First-principles data

With r2SCAN+rVV10, we obtain for MoTe2O7 [P21/c] a bulk modulus of 34 GPa.

With r²SCAN, we obtain for a (001)-oriented Ta<sub>2</sub>N<sub>3</sub> surface [Cmcm] a surface energy of 1.61 J/m2.

Calculations on NiAs-type BeTe [P63/mmc] with r2SCAN+rVV10 yield a formation energy of 0.08 eV/atom.

With HSE06, we obtain for Ta<sub>5</sub>Sr<sub>9</sub>TeO<sub>24</sub> [P1] a formation energy of -2.88 eV/atom.

With r²SCAN, we obtain for Ti<sub>9</sub>N<sub>11</sub> [P4/mmm] a bulk modulus of 246 GPa.

With r2SCAN+U+rVV10, we obtain for Cr9Si2O15(CH3)2(BO3) [P3] an exfoliation energy of 5.0 meV/Å².

Calculations on A15 SnZr<sub>3</sub> [Pm-3n] with r²SCAN yield a calculated band gap of 0.00 eV. In the lab, SnZr3 (Pm-3n) shows a band gap of 0 eV (A15, a metal, no gap).

With r²SCAN, we obtain for Rh<sub>3</sub>GaO<sub>6</sub> [R-3] a bulk modulus of 244 GPa.

Calculations on CoFe<sub>3</sub>As<sub>8</sub> [P2/m] with r²SCAN yield a largest atomic moment of 0.89 μB, a magnetisation of 0.04 T, a size of the spin polarisation at Fermi level of 7 % and a lead of parallel spins over the best other order of -26 meV per magnetic atom.

Calculations on HfBa<sub>2</sub>S<sub>6</sub> [P2<sub>1</sub>] (no spin) with r2SCAN+rVV10 yield a volume of 26.8 Å³/atom.

Calculations on LaNaS<sub>2</sub> [R-3m] with r²SCAN yield a magnetic moment of 0.00 μB/atom.

Calculations on SiS<sub>2</sub>O<sub>8</sub> [Pnnm] with HSE06 yield a calculated least direct gap of 6.34 eV, a density of 3.08 g/cm³ and an energy above competing phases of 43 meV/atom.